Relaxed structures from a DFT study of the etch step (*Ge)(*GeH)Ge(OH)2 + H2O(g) + NH3(g) → (*Ge)Ge(OH)3 + *GeH2 + NH3(g) (H2O breaking the Ge-Ge chain bond, with NH3 as the proton's relay; once the site has reacted with 1 H2O) on Ge(110), with one H on each top Ge atom

They can include metastable forms, forms that only their symmetry keeps from distorting, and reference structures, such as a clean host or a free molecule. Many lattices were held, and may come from another functional. Learned potentials proposed many of the starting structures, and made any amorphous part.

A slab (60 Ge, 26 H and 2 O atoms), relaxed in r2SCAN+rVV10 with the first 24 atoms held:
88
Lattice="11.9997 0 0 0 11.3135 0 0 0 27.5" pbc="T T F"
H 2 0.518 6
H 6 0.518 6
H 10 0.518 6
H 0 3.724 6
H 4 3.724 6
H 8 3.724 6
H 2 6.175 6
H 6 6.175 6
H 10 6.175 6
H 0 9.381 6
H 4 9.381 6
H 8 9.381 6
Ge 2 1.414 7.253
Ge 6 1.414 7.253
Ge 10 1.414 7.253
Ge 0 2.828 7.253
Ge 4 2.828 7.253
Ge 8 2.828 7.253
Ge 2 7.071 7.253
Ge 6 7.071 7.253
Ge 10 7.071 7.253
Ge 0 8.485 7.253
Ge 4 8.485 7.253
Ge 8 8.485 7.253
Ge 2.013 0.005 9.23
Ge 4.002 4.232 9.248
Ge 7.989 4.235 9.234
Ge 11.992 4.239 9.231
Ge 1.997 5.644 9.227
Ge 5.994 5.657 9.237
Ge 9.993 5.657 9.233
Ge 0.016 9.916 9.223
Ge 4.007 9.903 9.242
Ge 7.993 9.905 9.236
Ge 9.999 11.304 9.232
Ge 6.005 0.014 9.27
Ge 2.001 1.396 11.238
Ge 9.99 1.393 11.229
Ge 4.005 2.805 11.248
Ge 8.005 2.826 11.234
Ge 11.989 2.802 11.21
Ge 1.996 7.05 11.217
Ge 5.984 7.075 11.228
Ge 10.019 7.14 11.175
Ge 0.023 8.516 11.215
Ge 3.978 8.478 11.233
Ge 7.984 8.502 11.235
Ge 5.999 1.391 11.328
Ge 8.112 4.375 13.114
Ge 4.045 4.202 13.249
Ge 11.992 4.24 13.172
Ge 2.013 5.593 13.184
Ge 6.031 5.649 13.207
Ge 10.08 5.763 13.153
Ge 11.982 9.892 13.245
Ge 1.985 11.301 13.245
Ge 9.974 11.309 13.245
Ge 3.952 9.821 13.279
Ge 7.983 9.875 13.268
Ge 5.949 11.237 13.341
H 6.798 2.378 14.74
Ge 8.151 3.038 15.105
Ge 1.92 1.482 15.179
Ge 9.962 1.452 15.205
Ge 11.935 2.856 15.169
Ge 1.951 6.964 15.168
Ge 6.002 7.027 15.208
Ge 10.009 7.077 15.203
Ge 3.945 8.318 15.226
Ge 0.017 8.441 15.208
Ge 7.99 8.431 15.233
Ge 3.948 2.831 15.283
Ge 5.555 0.987 15.565
H 1.86 0.577 16.447
H 7.949 3.848 16.397
H 11.964 3.765 16.421
H 1.899 6.05 16.417
H 6.025 6.093 16.443
H 10.031 6.099 16.404
H 9.933 0.617 16.502
H 3.883 3.751 16.518
H 0.08 9.333 16.472
H 7.991 9.334 16.49
H 3.859 9.062 16.566
H 3.705 11.244 16.601
O 6.992 0.993 16.656
O 4.664 11.192 16.684
H 6.737 0.473 17.43

A slab (60 Ge, 31 H, 1 N and 3 O atoms), relaxed in r2SCAN+rVV10 with the first 24 atoms held:
95
Lattice="11.9997 0 0 0 11.3135 0 0 0 27.5" pbc="T T F"
H 2 0.518 6
H 6 0.518 6
H 10 0.518 6
H 0 3.724 6
H 4 3.724 6
H 8 3.724 6
H 2 6.175 6
H 6 6.175 6
H 10 6.175 6
H 0 9.381 6
H 4 9.381 6
H 8 9.381 6
Ge 2 1.414 7.253
Ge 6 1.414 7.253
Ge 10 1.414 7.253
Ge 0 2.828 7.253
Ge 4 2.828 7.253
Ge 8 2.828 7.253
Ge 2 7.071 7.253
Ge 6 7.071 7.253
Ge 10 7.071 7.253
Ge 0 8.485 7.253
Ge 4 8.485 7.253
Ge 8 8.485 7.253
Ge 2.006 0.004 9.237
Ge 3.999 4.245 9.238
Ge 7.995 4.24 9.246
Ge 11.994 4.234 9.234
Ge 1.99 5.65 9.229
Ge 5.998 5.659 9.238
Ge 10 5.658 9.239
Ge 0.01 9.908 9.231
Ge 3.998 9.897 9.246
Ge 8 9.903 9.233
Ge 6.001 11.311 9.239
Ge 10.001 11.307 9.236
Ge 2.004 1.399 11.246
Ge 5.993 1.399 11.248
Ge 9.995 1.394 11.239
Ge 4 2.816 11.226
Ge 8.004 2.815 11.245
Ge 11.991 2.807 11.22
Ge 1.987 7.056 11.222
Ge 5.997 7.084 11.223
Ge 10.023 7.11 11.206
Ge 0.012 8.525 11.241
Ge 3.977 8.47 11.241
Ge 8.005 8.493 11.229
Ge 4.034 4.222 13.219
Ge 11.981 4.226 13.195
Ge 8.041 4.297 13.188
Ge 1.993 5.592 13.178
Ge 6.019 5.654 13.196
Ge 10.031 5.711 13.188
Ge 8 9.883 13.245
Ge 5.963 11.222 13.197
Ge 2.017 0.015 13.272
Ge 9.966 0.035 13.279
Ge 3.953 9.815 13.286
Ge 11.995 9.946 13.251
Ge 2.018 1.472 15.238
Ge 0.012 2.828 15.183
Ge 4.036 2.861 15.247
Ge 1.95 6.97 15.155
Ge 5.997 7.029 15.197
Ge 10.032 7.121 15.193
Ge 7.986 8.438 15.21
Ge 0.036 8.478 15.188
Ge 9.976 1.492 15.255
Ge 3.945 8.326 15.252
Ge 5.609 0.982 15.355
Ge 8.365 3.306 15.378
H 7.011 3.167 16.093
H 9.107 4.401 16.178
O 4.562 11.109 16.195
O 7.086 0.83 16.421
H 0.004 3.767 16.418
H 1.878 6.067 16.415
H 6.059 6.087 16.433
H 1.928 0.605 16.511
H 9.988 0.615 16.527
H 4.052 3.802 16.464
H 10.089 6.249 16.468
H 0.087 9.339 16.476
H 7.97 9.334 16.485
H 3.838 8.995 16.627
H 7.193 11.191 16.575
H 4.417 0.173 17.085
H 5.983 1.367 18.087
H 5.5 4.723 18.336
O 5.068 1.457 18.39
H 4.978 2.407 18.643
H 3.992 4.605 18.929
N 4.93 4.227 19.015
H 5.27 4.488 19.935

A slab (60 Ge, 31 H, 1 N and 3 O atoms), relaxed in r2SCAN+rVV10 with the first 24 atoms held:
95
Lattice="11.9997 0 0 0 11.3135 0 0 0 27.5" pbc="T T F"
H 2 0.518 6
H 6 0.518 6
H 10 0.518 6
H 0 3.724 6
H 4 3.724 6
H 8 3.724 6
H 2 6.175 6
H 6 6.175 6
H 10 6.175 6
H 0 9.381 6
H 4 9.381 6
H 8 9.381 6
Ge 2 1.414 7.253
Ge 6 1.414 7.253
Ge 10 1.414 7.253
Ge 0 2.828 7.253
Ge 4 2.828 7.253
Ge 8 2.828 7.253
Ge 2 7.071 7.253
Ge 6 7.071 7.253
Ge 10 7.071 7.253
Ge 0 8.485 7.253
Ge 4 8.485 7.253
Ge 8 8.485 7.253
Ge 2.015 0.001 9.232
Ge 0.006 4.236 9.227
Ge 7.985 4.235 9.232
Ge 2.009 5.649 9.232
Ge 9.999 5.645 9.222
Ge 5.993 5.66 9.241
Ge 0.008 9.926 9.214
Ge 4.008 9.904 9.244
Ge 7.988 9.908 9.233
Ge 9.992 11.306 9.224
Ge 5.998 0.017 9.304
Ge 4.013 4.22 9.256
Ge 2.015 1.378 11.246
Ge 9.988 1.39 11.218
Ge 0.006 2.774 11.183
Ge 8.005 2.827 11.232
Ge 1.985 7.096 11.198
Ge 5.982 7.074 11.236
Ge 10.023 7.129 11.156
Ge 0.012 8.535 11.201
Ge 3.993 8.499 11.244
Ge 7.986 8.483 11.21
Ge 3.999 2.812 11.276
Ge 6.006 1.403 11.395
Ge 11.996 4.212 13.121
Ge 8.07 4.349 13.121
Ge 1.969 5.641 13.138
Ge 10.077 5.682 13.077
Ge 3.984 4.278 13.22
Ge 6.011 5.666 13.224
Ge -0.001 9.913 13.228
Ge 9.983 11.307 13.229
Ge 2.005 0.008 13.282
Ge 3.957 9.822 13.316
Ge 8.038 9.819 13.257
Ge 6.001 11.178 13.437
H 6.718 2.34 14.89
Ge 11.913 2.845 15.111
Ge 8.077 3.011 15.107
Ge 1.944 6.976 15.149
Ge 10.113 6.951 15.118
Ge 1.903 1.483 15.228
Ge 9.926 1.47 15.161
Ge 3.956 8.306 15.248
Ge 8.111 8.278 15.152
Ge 0.019 8.444 15.168
Ge 3.667 3.141 15.343
Ge 6.022 7.009 15.265
H 5.022 2.635 15.818
Ge 5.877 0.193 15.97
H 10.136 6.009 16.346
H 11.895 3.777 16.351
H 8.047 3.889 16.366
H 3.225 4.21 16.351
H 1.834 6.076 16.401
H 8.415 9.149 16.419
O 4.199 0.424 16.545
H 1.691 0.646 16.505
H 9.925 0.618 16.452
H 6.038 6.043 16.474
H 0 9.303 16.458
H 3.748 9.089 16.561
O 6.093 9.956 16.849
H 7.021 9.677 16.879
O 6.924 1.244 17.008
H 3.948 10.917 16.994
H 7.005 0.768 17.847
H 6.175 3.156 17.859
N 5.904 4.062 18.234
H 5.012 3.937 18.702
H 6.581 4.303 18.949

A slab (60 Ge, 31 H, 1 N and 3 O atoms), relaxed in r2SCAN+rVV10 with the first 24 atoms held:
95
Lattice="11.9997 0 0 0 11.3135 0 0 0 27.5" pbc="T T F"
H 2 0.518 6
H 6 0.518 6
H 10 0.518 6
H 0 3.724 6
H 4 3.724 6
H 8 3.724 6
H 2 6.175 6
H 6 6.175 6
H 10 6.175 6
H 0 9.381 6
H 4 9.381 6
H 8 9.381 6
Ge 2 1.414 7.253
Ge 6 1.414 7.253
Ge 10 1.414 7.253
Ge 0 2.828 7.253
Ge 4 2.828 7.253
Ge 8 2.828 7.253
Ge 2 7.071 7.253
Ge 6 7.071 7.253
Ge 10 7.071 7.253
Ge 0 8.485 7.253
Ge 4 8.485 7.253
Ge 8 8.485 7.253
Ge 2.01 0.005 9.237
Ge 4 4.238 9.246
Ge 7.993 4.242 9.237
Ge 11.997 4.237 9.233
Ge 1.996 5.652 9.232
Ge 5.995 5.659 9.238
Ge 10 5.659 9.237
Ge 0.014 9.911 9.227
Ge 7.996 9.903 9.234
Ge 10 11.302 9.231
Ge 6 0.001 9.251
Ge 4 9.896 9.25
Ge 2.003 1.393 11.25
Ge 9.994 1.391 11.228
Ge 4 2.811 11.241
Ge 8.006 2.815 11.226
Ge 11.992 2.803 11.214
Ge 1.995 7.06 11.225
Ge 5.987 7.081 11.226
Ge 10.023 7.127 11.191
Ge 0.019 8.525 11.231
Ge 7.994 8.495 11.23
Ge 5.996 1.398 11.275
Ge 3.983 8.487 11.26
Ge 8.072 4.327 13.134
Ge 4.036 4.212 13.24
Ge 11.981 4.23 13.182
Ge 1.998 5.59 13.179
Ge 6.025 5.647 13.198
Ge 10.05 5.732 13.165
Ge 11.996 9.929 13.248
Ge 2.012 0.005 13.273
Ge 9.969 0.014 13.256
Ge 3.971 9.83 13.32
Ge 7.998 9.875 13.255
Ge 5.983 11.253 13.262
Ge 1.952 1.47 15.227
Ge 9.942 1.47 15.222
Ge 11.956 2.837 15.171
Ge 1.951 6.965 15.157
Ge 6.006 7.015 15.203
Ge 10.026 7.099 15.19
Ge 7.99 8.43 15.22
Ge 0.03 8.462 15.19
Ge 3.968 2.852 15.28
Ge 8.289 3.243 15.271
Ge 3.952 8.313 15.268
Ge 5.573 0.994 15.448
H 6.832 3.005 15.713
O 4.53 11.077 16.219
H 8.822 4.282 16.282
H 11.95 3.766 16.413
H 1.868 6.057 16.411
H 6.067 6.069 16.435
H 10.075 6.183 16.435
H 1.845 0.59 16.494
H 9.937 0.613 16.507
H 3.953 3.797 16.5
H 0.082 9.333 16.47
H 7.988 9.327 16.486
O 6.958 0.885 16.635
H 3.848 8.955 16.656
H 6.813 0.036 17.077
H 4.21 0.143 17.073
H 6.6 2.371 18.074
H 5.868 3.828 18.213
O 3.906 1.12 18.506
H 3.044 1.543 18.552
H 4.58 1.847 18.635
N 5.976 2.925 18.663
H 6.444 3.086 19.548

A slab (60 Ge, 31 H, 1 N and 3 O atoms), relaxed in r2SCAN+rVV10 with the first 24 atoms held:
95
Lattice="11.9997 0 0 0 11.3135 0 0 0 27.5" pbc="T T F"
H 2 0.518 6
H 6 0.518 6
H 10 0.518 6
H 0 3.724 6
H 4 3.724 6
H 8 3.724 6
H 2 6.175 6
H 6 6.175 6
H 10 6.175 6
H 0 9.381 6
H 4 9.381 6
H 8 9.381 6
Ge 2 1.414 7.253
Ge 6 1.414 7.253
Ge 10 1.414 7.253
Ge 0 2.828 7.253
Ge 4 2.828 7.253
Ge 8 2.828 7.253
Ge 2 7.071 7.253
Ge 6 7.071 7.253
Ge 10 7.071 7.253
Ge 0 8.485 7.253
Ge 4 8.485 7.253
Ge 8 8.485 7.253
Ge 2.011 0.007 9.231
Ge 7.988 4.234 9.233
Ge 11.992 4.238 9.231
Ge 1.997 5.642 9.227
Ge 5.995 5.658 9.239
Ge 9.992 5.656 9.234
Ge 0.017 9.916 9.224
Ge 4.006 9.907 9.238
Ge 7.99 9.905 9.235
Ge 9.997 11.302 9.231
Ge 6.004 0.017 9.276
Ge 4.003 4.231 9.25
Ge 1.998 1.399 11.238
Ge 9.984 1.393 11.227
Ge 8 2.831 11.233
Ge 11.984 2.8 11.208
Ge 1.997 7.046 11.219
Ge 5.983 7.08 11.228
Ge 10.024 7.143 11.173
Ge 0.026 8.516 11.215
Ge 3.977 8.48 11.224
Ge 7.986 8.502 11.234
Ge 5.997 1.39 11.34
Ge 4.006 2.805 11.252
Ge 8.119 4.387 13.108
Ge 10.085 5.767 13.15
Ge 9.966 0 13.245
Ge 11.987 4.228 13.176
Ge 2.009 5.577 13.18
Ge 6.03 5.651 13.207
Ge 11.975 9.895 13.243
Ge 1.977 11.302 13.243
Ge 4.048 4.195 13.258
Ge 3.947 9.83 13.263
Ge 7.976 9.88 13.263
Ge 5.943 11.246 13.369
H 6.773 2.395 14.623
Ge 8.115 3.027 15.08
Ge 1.921 1.472 15.185
Ge 9.94 1.456 15.204
Ge 11.928 2.842 15.174
Ge 1.927 6.95 15.158
Ge 5.993 7.044 15.204
Ge 9.995 7.078 15.201
Ge 3.915 8.312 15.192
Ge 0.003 8.441 15.207
Ge 7.986 8.447 15.233
Ge 3.951 2.817 15.294
Ge 5.583 0.996 15.616
H 1.869 0.555 16.446
H 11.965 3.756 16.425
H 7.877 3.851 16.355
H 1.887 6.044 16.414
H 10.012 6.104 16.406
H 9.9 0.619 16.499
H 3.868 3.746 16.524
H 6.007 6.124 16.455
H 3.77 9.069 16.525
H 0.074 9.327 16.476
H 7.995 9.348 16.491
O 7.043 1.151 16.615
H 3.758 11.168 16.571
O 4.707 11.191 16.75
H 7.14 0.536 17.388
H 5.237 9.642 18.022
H 5.947 8.195 18.346
N 5.737 9.109 18.735
O 7.741 10.937 18.691
H 7.063 10.22 18.854
H 7.784 0.139 19.5
H 5.102 8.966 19.512

A slab (60 Ge, 31 H, 1 N and 3 O atoms), relaxed in r2SCAN+rVV10 with the first 24 atoms held:
95
Lattice="11.9997 0 0 0 11.3135 0 0 0 27.5" pbc="T T F"
H 2 0.518 6
H 6 0.518 6
H 10 0.518 6
H 0 3.724 6
H 4 3.724 6
H 8 3.724 6
H 2 6.175 6
H 6 6.175 6
H 10 6.175 6
H 0 9.381 6
H 4 9.381 6
H 8 9.381 6
Ge 2 1.414 7.253
Ge 6 1.414 7.253
Ge 10 1.414 7.253
Ge 0 2.828 7.253
Ge 4 2.828 7.253
Ge 8 2.828 7.253
Ge 2 7.071 7.253
Ge 6 7.071 7.253
Ge 10 7.071 7.253
Ge 0 8.485 7.253
Ge 4 8.485 7.253
Ge 8 8.485 7.253
Ge 2.01 0.005 9.238
Ge 3.998 4.238 9.242
Ge 7.992 4.242 9.237
Ge 11.996 4.239 9.233
Ge 1.995 5.654 9.233
Ge 5.993 5.659 9.238
Ge 9.999 5.659 9.237
Ge 0.014 9.911 9.227
Ge 7.996 9.904 9.231
Ge 10.001 11.302 9.23
Ge 6 0.001 9.252
Ge 4 9.895 9.251
Ge 9.996 1.391 11.227
Ge 4.001 2.81 11.235
Ge 8.007 2.815 11.227
Ge 11.993 2.804 11.215
Ge 1.996 7.066 11.226
Ge 5.986 7.083 11.225
Ge 10.022 7.129 11.191
Ge 0.018 8.527 11.232
Ge 7.992 8.496 11.225
Ge 2.004 1.393 11.252
Ge 5.998 1.398 11.276
Ge 3.984 8.495 11.267
Ge 8.071 4.32 13.139
Ge 4.034 4.218 13.226
Ge 11.976 4.236 13.181
Ge 1.996 5.592 13.177
Ge 6.027 5.646 13.193
Ge 10.043 5.735 13.165
Ge 11.998 9.931 13.25
Ge 2.013 0.009 13.283
Ge 9.968 0.012 13.253
Ge 3.978 9.84 13.332
Ge 7.999 9.872 13.25
Ge 5.994 11.264 13.275
Ge 1.947 1.482 15.237
Ge 9.924 1.465 15.22
Ge 11.939 2.834 15.166
Ge 1.953 6.967 15.155
Ge 6.009 7.005 15.204
Ge 10.023 7.099 15.194
Ge 7.986 8.43 15.217
Ge 0.028 8.46 15.19
Ge 3.961 2.87 15.264
Ge 8.273 3.239 15.283
Ge 3.96 8.309 15.273
Ge 5.559 1.019 15.457
H 6.82 3.013 15.727
O 4.473 11.085 16.152
H 8.829 4.273 16.284
H 11.922 3.767 16.412
H 1.867 6.052 16.408
H 6.079 6.061 16.433
H 10.073 6.182 16.438
H 1.843 0.623 16.518
H 9.917 0.602 16.502
H 3.976 3.825 16.475
H 0.085 9.33 16.471
H 7.978 9.336 16.478
H 3.858 8.934 16.671
O 6.838 0.963 16.752
H 4.204 0.12 17.034
H 6.75 0.08 17.14
H 1.623 3.208 17.918
H 5.072 1.624 18.413
O 4.21 1.196 18.472
H 3.542 1.923 18.562
N 2.237 3.183 18.727
H 2.608 4.123 18.828
H 1.648 3.011 19.536

A slab (60 Ge, 31 H, 1 N and 3 O atoms), relaxed in r2SCAN+rVV10 with the first 24 atoms held:
95
Lattice="11.9997 0 0 0 11.3135 0 0 0 27.5" pbc="T T F"
H 2 0.518 6
H 6 0.518 6
H 10 0.518 6
H 0 3.724 6
H 4 3.724 6
H 8 3.724 6
H 2 6.175 6
H 6 6.175 6
H 10 6.175 6
H 0 9.381 6
H 4 9.381 6
H 8 9.381 6
Ge 2 1.414 7.253
Ge 6 1.414 7.253
Ge 10 1.414 7.253
Ge 0 2.828 7.253
Ge 4 2.828 7.253
Ge 8 2.828 7.253
Ge 2 7.071 7.253
Ge 6 7.071 7.253
Ge 10 7.071 7.253
Ge 0 8.485 7.253
Ge 4 8.485 7.253
Ge 8 8.485 7.253
Ge 2.011 0.006 9.229
Ge 4.004 4.232 9.249
Ge 7.989 4.236 9.232
Ge 11.993 4.238 9.231
Ge 1.997 5.642 9.227
Ge 5.995 5.658 9.238
Ge 9.993 5.656 9.235
Ge 0.015 9.916 9.223
Ge 4.005 9.905 9.241
Ge 7.991 9.906 9.236
Ge 9.998 11.303 9.231
Ge 6.003 0.017 9.273
Ge 2 1.396 11.237
Ge 9.989 1.392 11.229
Ge 4.005 2.805 11.25
Ge 8.005 2.828 11.23
Ge 11.989 2.803 11.211
Ge 1.994 7.049 11.217
Ge 5.985 7.081 11.226
Ge 10.02 7.144 11.174
Ge 0.023 8.518 11.215
Ge 3.975 8.477 11.227
Ge 7.985 8.506 11.238
Ge 5.998 1.39 11.334
Ge 8.119 4.387 13.101
Ge 4.045 4.208 13.247
Ge 11.99 4.245 13.17
Ge 2.012 5.594 13.185
Ge 6.034 5.651 13.198
Ge 10.083 5.773 13.153
Ge 11.976 9.894 13.244
Ge 1.979 11.3 13.242
Ge 9.966 11.311 13.247
Ge 3.942 9.813 13.272
Ge 7.978 9.874 13.276
Ge 5.936 11.226 13.342
H 6.801 2.323 14.594
Ge 8.114 3.005 15.055
Ge 1.913 1.49 15.169
Ge 9.953 1.456 15.205
Ge 11.926 2.861 15.165
Ge 1.946 6.965 15.171
Ge 6.006 7.023 15.202
Ge 10.005 7.082 15.207
Ge 3.946 8.311 15.219
Ge 0.013 8.444 15.21
Ge 7.987 8.438 15.246
Ge 3.953 2.825 15.272
Ge 5.558 0.977 15.565
H 7.824 3.792 16.348
H 1.844 0.587 16.44
H 11.965 3.765 16.422
H 1.895 6.053 16.423
H 6.02 6.084 16.438
H 10.031 6.098 16.406
H 9.918 0.629 16.506
H 3.879 3.742 16.515
H 0.077 9.338 16.475
H 7.977 9.339 16.503
H 3.65 11.238 16.506
O 7.001 1.024 16.609
H 3.875 9.066 16.555
O 4.598 11.23 16.691
H 6.798 0.62 17.499
H 6.526 3.037 18.19
H 5.383 11.189 18.581
H 5.076 3.446 18.814
O 6.187 0.185 19.023
N 5.959 2.996 19.033
H 5.997 1.13 19.232
H 6.419 3.57 19.732

A slab (60 Ge, 28 H and 3 O atoms), relaxed in r2SCAN+rVV10 with the first 24 atoms held:
91
Lattice="11.9997 0 0 0 11.3135 0 0 0 27.5" pbc="T T F"
H 2 0.518 6
H 6 0.518 6
H 10 0.518 6
H 0 3.724 6
H 4 3.724 6
H 8 3.724 6
H 2 6.175 6
H 6 6.175 6
H 10 6.175 6
H 0 9.381 6
H 4 9.381 6
H 8 9.381 6
Ge 2 1.414 7.253
Ge 6 1.414 7.253
Ge 10 1.414 7.253
Ge 0 2.828 7.253
Ge 4 2.828 7.253
Ge 8 2.828 7.253
Ge 2 7.071 7.253
Ge 6 7.071 7.253
Ge 10 7.071 7.253
Ge 0 8.485 7.253
Ge 4 8.485 7.253
Ge 8 8.485 7.253
Ge 2.015 0.001 9.23
Ge 7.984 4.231 9.235
Ge 11.998 4.236 9.226
Ge 2.003 5.642 9.226
Ge 9.993 5.649 9.224
Ge 5.996 5.66 9.242
Ge 0.008 9.926 9.213
Ge 4.008 9.907 9.238
Ge 7.988 9.908 9.238
Ge 9.991 11.307 9.225
Ge 5.999 0.019 9.305
Ge 4.012 4.225 9.252
Ge 2.011 1.385 11.241
Ge 9.984 1.391 11.221
Ge 0 2.776 11.183
Ge 8.001 2.829 11.241
Ge 1.981 7.09 11.187
Ge 5.989 7.078 11.236
Ge 10.021 7.133 11.16
Ge 0.011 8.537 11.202
Ge 3.988 8.486 11.222
Ge 7.989 8.496 11.229
Ge 3.998 2.817 11.27
Ge 5.998 1.402 11.398
Ge 11.998 4.215 13.119
Ge 8.078 4.363 13.125
Ge 1.967 5.642 13.132
Ge 10.083 5.693 13.084
Ge 9.981 0.004 13.239
Ge 3.988 4.288 13.211
Ge 6.018 5.676 13.231
Ge 11.991 9.912 13.231
Ge 1.997 0.008 13.271
Ge 3.935 9.807 13.283
Ge 8.031 9.829 13.29
Ge 5.967 11.165 13.433
H 6.787 2.16 14.637
Ge 8.045 2.937 15.05
Ge 11.937 2.864 15.121
Ge 1.924 6.973 15.142
Ge 10.083 6.961 15.12
Ge 1.917 1.481 15.222
Ge 9.959 1.478 15.178
Ge 3.928 8.306 15.223
Ge 8.109 8.334 15.226
Ge 0 8.441 15.17
Ge 3.706 3.117 15.318
Ge 6.024 7.052 15.254
H 5.087 2.612 15.738
Ge 5.827 0.156 15.967
H 7.769 3.724 16.344
H 10.139 6 16.334
H 11.937 3.797 16.359
H 3.316 4.166 16.371
H 1.831 6.066 16.391
H 1.722 0.64 16.498
H 9.949 0.63 16.468
H 6.018 6.095 16.473
H 3.718 9.141 16.503
H 8.46 9.165 16.483
H 0 9.302 16.457
O 4.238 0.502 16.72
O 6.11 9.847 16.688
O 7.013 1.061 16.973
H 3.98 11.006 17.184
H 6.847 9.947 17.305
H 6.559 1.764 17.454

A slab (60 Ge, 28 H and 3 O atoms), relaxed in r2SCAN+rVV10 with the first 24 atoms held:
91
Lattice="11.9997 0 0 0 11.3135 0 0 0 27.5" pbc="T T F"
H 2 0.518 6
H 6 0.518 6
H 10 0.518 6
H 0 3.724 6
H 4 3.724 6
H 8 3.724 6
H 2 6.175 6
H 6 6.175 6
H 10 6.175 6
H 0 9.381 6
H 4 9.381 6
H 8 9.381 6
Ge 2 1.414 7.253
Ge 6 1.414 7.253
Ge 10 1.414 7.253
Ge 0 2.828 7.253
Ge 4 2.828 7.253
Ge 8 2.828 7.253
Ge 2 7.071 7.253
Ge 6 7.071 7.253
Ge 10 7.071 7.253
Ge 0 8.485 7.253
Ge 4 8.485 7.253
Ge 8 8.485 7.253
Ge 2.015 0.001 9.23
Ge 0.001 4.236 9.225
Ge 7.985 4.23 9.239
Ge 2.005 5.644 9.227
Ge 9.998 5.646 9.225
Ge 5.998 5.658 9.24
Ge 0.006 9.925 9.215
Ge 4.01 9.908 9.236
Ge 7.992 9.908 9.233
Ge 9.992 11.31 9.226
Ge 6.002 0.019 9.308
Ge 4.014 4.223 9.254
Ge 2.013 1.391 11.237
Ge 9.986 1.396 11.22
Ge 0.001 2.783 11.185
Ge 1.983 7.096 11.187
Ge 5.997 7.076 11.231
Ge 10.026 7.115 11.172
Ge 0.01 8.536 11.206
Ge 3.996 8.484 11.215
Ge 8 8.484 11.21
Ge 4.006 2.814 11.272
Ge 8.003 2.833 11.252
Ge 6.007 1.398 11.41
Ge 0.003 4.213 13.132
Ge 1.965 5.649 13.131
Ge 10.072 5.68 13.11
Ge 9.986 0.004 13.23
Ge 3.997 4.306 13.197
Ge 8.066 4.341 13.161
Ge 6.023 5.688 13.235
Ge 0.001 9.927 13.228
Ge 2.017 0.015 13.265
Ge 3.947 9.811 13.269
Ge 8.053 9.809 13.259
Ge 5.997 11.136 13.437
H 6.742 2.21 14.846
Ge 11.962 2.841 15.124
Ge 8.06 2.95 15.125
Ge 1.914 6.989 15.138
Ge 10.082 6.978 15.134
Ge 1.964 1.482 15.221
Ge 9.97 1.472 15.172
Ge 6.023 7.079 15.249
Ge 3.916 8.325 15.207
Ge 8.11 8.353 15.217
Ge 11.996 8.461 15.168
Ge 3.67 3.212 15.333
Ge 5.973 0.075 15.989
H 5.025 2.863 15.956
H 3.077 4.283 16.264
H 7.911 3.779 16.411
H 11.958 3.773 16.363
H 10.141 6.032 16.359
H 1.814 6.104 16.401
H 8.395 9.255 16.434
H 1.845 0.631 16.5
H 10.016 0.61 16.453
H 6.015 6.125 16.471
H 3.663 9.208 16.454
H 11.993 9.322 16.455
O 4.429 0.493 16.804
O 6.138 9.783 16.796
O 7.249 0.956 16.899
H 4.53 1.324 17.283
H 5.318 9.687 17.301
H 7.586 0.329 17.553

A slab (60 Ge, 28 H and 3 O atoms), relaxed in r2SCAN+rVV10 with the first 24 atoms held:
91
Lattice="11.9997 0 0 0 11.3135 0 0 0 27.5" pbc="T T F"
H 2 0.518 6
H 6 0.518 6
H 10 0.518 6
H 0 3.724 6
H 4 3.724 6
H 8 3.724 6
H 2 6.175 6
H 6 6.175 6
H 10 6.175 6
H 0 9.381 6
H 4 9.381 6
H 8 9.381 6
Ge 2 1.414 7.253
Ge 6 1.414 7.253
Ge 10 1.414 7.253
Ge 0 2.828 7.253
Ge 4 2.828 7.253
Ge 8 2.828 7.253
Ge 2 7.071 7.253
Ge 6 7.071 7.253
Ge 10 7.071 7.253
Ge 0 8.485 7.253
Ge 4 8.485 7.253
Ge 8 8.485 7.253
Ge 2.015 0.002 9.231
Ge 0.001 4.236 9.226
Ge 7.985 4.232 9.237
Ge 2.004 5.644 9.228
Ge 9.998 5.647 9.225
Ge 5.996 5.658 9.24
Ge 0.006 9.927 9.214
Ge 4.009 9.907 9.237
Ge 7.99 9.909 9.233
Ge 9.991 11.31 9.224
Ge 6 0.021 9.309
Ge 4.013 4.223 9.255
Ge 2.013 1.39 11.24
Ge 9.985 1.396 11.218
Ge 0.001 2.781 11.185
Ge 8.002 2.833 11.247
Ge 1.981 7.095 11.188
Ge 5.993 7.077 11.231
Ge 10.026 7.121 11.168
Ge 0.01 8.539 11.204
Ge 3.993 8.486 11.22
Ge 7.996 8.486 11.212
Ge 4.003 2.815 11.275
Ge 6.006 1.4 11.409
Ge -0.001 4.214 13.129
Ge 8.066 4.345 13.15
Ge 1.963 5.649 13.134
Ge 10.073 5.683 13.103
Ge 9.979 0.003 13.229
Ge 3.992 4.302 13.204
Ge 6.019 5.684 13.233
Ge 11.997 9.927 13.227
Ge 2.012 0.016 13.27
Ge 3.944 9.812 13.277
Ge 8.048 9.806 13.268
Ge 5.994 11.141 13.437
H 6.725 2.242 14.848
Ge 11.943 2.846 15.123
Ge 8.054 2.965 15.118
Ge 1.914 6.989 15.142
Ge 10.085 6.974 15.131
Ge 1.944 1.487 15.223
Ge 9.953 1.473 15.17
Ge 6.025 7.069 15.249
Ge 3.92 8.317 15.211
Ge 8.111 8.346 15.227
Ge 11.996 8.46 15.166
Ge 3.655 3.211 15.341
Ge 5.956 0.102 15.981
H 5.004 2.848 15.968
H 3.068 4.288 16.27
H 7.92 3.807 16.396
H 11.935 3.778 16.361
H 10.15 6.024 16.352
H 1.807 6.102 16.402
H 8.402 9.238 16.447
H 1.815 0.643 16.504
H 9.982 0.611 16.452
H 6.011 6.111 16.469
H 3.681 9.19 16.468
H 0.005 9.32 16.454
O 4.381 0.46 16.766
O 6.16 9.813 16.782
O 7.178 1.025 16.922
H 4.449 1.282 17.266
H 5.331 9.68 17.264
H 7.483 0.422 17.613
